DFT results

the reaction TiH(NH2)Cl* → TiH(NH2)* + Cl* on N/Ti-terminated TiN(100) was studied in rev-vdW-DF2, where its Ti-Cl bond length in the transition state (breaking bond) equals 3.53 Å, its imaginary frequency of the transition state (magnitude, rigid slab) equals 76 cm⁻¹, its net charge on the adsorbate at the saddle point (Bader partitioning) equals -0.62 e and its zero-point energy contribution to the forward activation barrier equals -0.02 eV.

Within rev-vdW-DF2, dissociation of adsorbed Ti(CH3)Cl3 into adsorbed Ti(CH3)Cl2 and an adsorbed Cl atom on Al-terminated γ-TiAl(110) is found to have a Ti-Cl bond length in the transition state (breaking bond) of 4.17 Å, an imaginary frequency of the transition state (magnitude, rigid slab) of 44 cm⁻¹, a net charge on the adsorbate at the saddle point (Bader partitioning) of -1.80 e and a zero-point energy contribution to the forward activation barrier of -0.03 eV.

the reaction Ti(N(CH3)2)2Cl* → Ti(N(CH3)2)2* + Cl* on Si-terminated C49-TiSi2(021) (axes a < c < b) was studied in rev-vdW-DF2, where its Ti-Cl bond length in the transition state (breaking bond) equals 2.89 Å, its imaginary frequency of the transition state (magnitude, rigid slab) equals 74 cm⁻¹, its net charge on the adsorbate at the saddle point (Bader partitioning) equals -0.35 e and its zero-point energy contribution to the forward activation barrier equals -0.06 eV.